Calculated properties

β-Si$_3$N$_4$ in P6$_3$/m, $\mathrm{C_{Si}}$-$\mathrm{Mg_{Si}}$ pair, charge 0, C1 symmetry, atom: the defect's C, with 3 N as neighbours by r²SCAN (remark: further local modes may be missing) => Einstein frequency along the stiffest axis (all other atoms fixed) 1205 cm^-1, single-atom vibrational frequency along the axis of intermediate stiffness with all other atoms frozen 1018 cm^-1, lowest principal Einstein frequency of the atom with the rest of the lattice held fixed 668 cm^-1
Mo(CH2CHCH2)Cp(CO)2 adsorbed on Mo(110) precovered with 4.6 O per nm², cell cross-section 1.75 nm^2 by optB88-vdW//rev-vdW-DF2 (remark: the same calculation in rev-vdW-DF2 missed its lab check on clean surfaces) => adsorption energy E$_{ads}$ (negative = bound) -4.32 eV